LAK gives a phosphorus-for-tantalum substitution (P<sub>Ta</sub>) (site 2 of 2) in C1 Ta1 (P6<sub>3</sub>mc, No. 186) (1 in 16) a density of states within about 0.4 eV of the Fermi energy of 0.300 states/eV per atom.
PBE predicts that ordered Mg<sub>0.625</sub>Hg<sub>0.375</sub> (P6<sub>3</sub>/mcm, No. 193) has a density of states within about 0.4 eV of the Fermi energy of 0.317 states/eV per atom.